Calculated properties

Task: estimate the LAK result for a (010)-oriented surface of AlGaIn2As4 (Cm, monoclinic) (6.3 Å film) (remark: doubtful: it includes the strain energy of another functional's geometry).
Answer: surface energy 0.69 J m⁻²